Simulation summary

formula, symmetry, theory, "electrons per atom (filled shells, Ge 4s)", "band centre from the Fermi level (filled shells, Ge 4s) [eV]", "electrons per atom (filled shells, Ge 4p)", "band centre from the Fermi level (filled shells, Ge 4p) [eV]"
Sr5Ge2, #15, DFT-r2SCAN, 1.8, -7.73, 4.4, -1.43